Simulation summary

At the rev-vdW-DF2 level, Ta(NMe2)5 adsorbed on bare NiAl(110) (coverage 1.08 per nm², intact) (remark: the same calculation in r2SCAN+rVV10 missed its lab check) shows an adsorption energy E_ads (negative = exothermic) of -0.93 eV. According to DFT (r2SCAN), a suspended 0.95 nm diameter [100]-oriented nanowire of rhodium aluminide (space group Pm-3m, #221) (16-atom Al8Rh8 repeat unit) has a g(E_F), electronic density of states per atom at the Fermi level of 0.325 states/(eV atom). At the r2SCAN ΔSCF on r2SCAN+rVV10 geometries level, an N atom (in C8H21HfN2O; bonded to 2 C and Hf; one of 2 alike) of the adsorbed product of the step O-Hf(NEt2)3* + H2O → O-Hf(NEt2)2(OH)* + HNEt2 (earlier: Hf(NEt2)4 binds at O-H and loses NEt2 as HNEt2) on α-cristobalite SiO2(101) with 4.9 single silanols per nm² (coverage 0.61 per nm²) (remark: its lab check passed, but had no case like this; the product may have lower forms) shows a N 1s BE (vs. E_vac of the adsorbate-free surface, one-point calibration to experiment) of 402.57 eV. At the harmonic transition-state theory on rev-vdW-DF2 level, CH3C(CH3)NC(CH3)(O)O(ads) → CH3C(CH3)N(ads) + CH3C(O)O(ads) on Cu(111) (remark: this method missed its lab check on barriers) shows a log10 k_fwd (s⁻¹) at 200 °C of 10.3, a log10 k_fwd (s⁻¹) at 300 °C of 10.7, a log10 k_fwd (s⁻¹) at 400 °C of 11.0 and a log10(k_rev/s⁻¹) at 300 °C, per site at unit coverages of -3.0.